Simulation summary

compound; space group; method; remark; E_mix (ref. Pb3SSe2 and Pb3STe2, both C2/m) [meV atom⁻¹]
Pb3STeSe; C2; rVV10; doubtful: it includes the strain energy of another functional's geometry; 10.48
Pb6S2TeSe3; C2; r2SCAN; -; 6.340